First-principles data

A Pd-for-Cu substitution (5-fold site) in strontium copper antimonide (SrCu2Sb2) (Cmme) (1 in 12) was studied in PET-OMat-S (machine-learned potential), where its substitutional energy equals -1.01 eV. Within PW91, a neutral O monovacancy (site 2 of 4) in Ge1 Hf4 O16 Si1 Ti2 (P-4m2) (24-atom cell, from the pure elements) (remark: doubtful: it includes the strain energy of another functional's geometry) is found to have a defect formation energy of 6.07 eV.